Calculated properties

NaGaI$_{4}$ (No. 7) by r2SCAN+rVV10 → density 4.04 g/cm³, cohesive energy 2.50 eV/atom
NaMn$_{2}$AuP$_{2}$ (No. 107) by r2SCAN+rVV10 → density 5.42 g/cm³, energy above competing phases 17 meV/atom, cohesive energy 3.70 eV/atom
CaNbO$_{3}$(OH) (No. 4) by DFT-PBEsol → density 4.13 g/cm³
Li$_{3}$Th$_{2}$AgSi$_{4}$ (No. 21) by DFT-r2SCAN → density 6.29 g/cm³, energy above competing phases 4 meV/atom, cohesive energy 4.32 eV/atom, states at Fermi level 0.32 per eV per atom
Na$_{2}$LiF$_{3}$ (No. 12) by DFT-r2SCAN → density 2.83 g/cm³, energy above competing phases 41 meV/atom, cohesive energy 4.05 eV/atom
Y$_{2}$AsTe$_{3}$ (No. 115) by r2SCAN+rVV10 → density 6.59 g/cm³, energy above competing phases 10 meV/atom, cohesive energy 4.60 eV/atom, states at Fermi level 0.13 per eV per atom
TmSF (No. 194) by DFT-r2SCAN → density 6.51 g/cm³, energy above competing phases 26 meV/atom
CsLiPbGeO4 (Cmc21) by DFT-r2SCAN → density 5.51 g/cm³, energy above competing phases 43 meV/atom, cohesive energy 4.33 eV/atom
Cs$_{3}$GeI$_{3}$Br$_{2}$ (No. 25) by r2SCAN+rVV10 → density 4.46 g/cm³, energy above competing phases 32 meV/atom, cohesive energy 2.93 eV/atom
Lu$_{4}$RuOs (No. 97) by DFT-r2SCAN → density 12.22 g/cm³, energy above competing phases 25 meV/atom, cohesive energy 5.66 eV/atom, states at Fermi level 0.53 per eV per atom
Hf$_{3}$Zr$_{3}$TcSb$_{2}$ (No. 189) by DFT-PBEsol → density 10.16 g/cm³, states at Fermi level 0.93 per eV per atom
Na2PtP (Cmcm) by r2SCAN+rVV10 → density 5.71 g/cm³, cohesive energy 3.55 eV/atom, states at Fermi level 0.594 per eV per atom